Simulation summary

1. Ca<sub>3</sub>Ni<sub>2</sub>Ga<sub>4</sub> (010) (C2/m), film 4.3 angstroms in thickness: LDA mean density of states in a window of roughly ±0.2 eV centred on E<sub>F</sub> 0.613 states/eV per atom
2. Sn<sub>3</sub>BiTe<sub>4</sub> (R-3m): r2SCAN mean density of states in a window of roughly ±0.2 eV centred on E<sub>F</sub> 0.545 states/eV per atom